formula & space group & functional & result \\
\hline
MoTiN$_{2}$ & P$\bar{3}$m1 & PET-OMat-S (machine-learned potential) & bulk elastic modulus 299 GPa \\
NbTiN$_{2}$ & P2/m & r2SCAN & volume 10.1 Å³ per atom \\